DFT results

compound & case & theory & remark & oxygen–silicon bond length [angstrom] & O–Zn(ads) bond length [angstrom] \\
\hline
OH-terminated α-cristobalite SiO$_2$(101) bearing 4.9 single Si–OH groups per square nanometer & surface O atom (bonded to Si, and to Zn of the adsorbate; 0.4 Å below the adsorbate-free surface's top heavy atom) beside the adsorbed product of the step O-ZnCl* + Sb(SiMe3)3 → O-Zn(Sb(SiMe3)2)* + SiMe3Cl (earlier: ZnCl2 binds at O-H and loses Cl as HCl), adsorption density 0.61 nm⁻² & r2SCAN+rVV10 & the product may have lower forms & 1.59 & 1.82 \\